rev-vdW-DF2 run on free-standing 2H-MoS2 monolayer with Sb at the Mo site (remark: a lower bound, as the guest's own compounds aren't counted; not checked against measurements) finished: neutral defect formation energy under Mo-rich conditions, with μ_Sb referenced to solid Sb = 5.68 eV, neutral defect formation energy under S-rich conditions, with μ_Sb referenced to solid Sb = 3.01 eV
r2SCAN+rVV10 run on N on Se's site in free-standing monolayer 2H-WSe2 (remark: not checked against measurements) finished: formation enthalpy of the neutral defect with respect to N2(g) and Se(s) = 1.15 eV
rev-vdW-DF2 run on free-standing 2H-WS2 monolayer with an N interstitial inside the layer (remark: the same atoms are lower as another defect; not checked against measurements) finished: neutral-state formation energy with gaseous N2 as the reference phase = 3.58 eV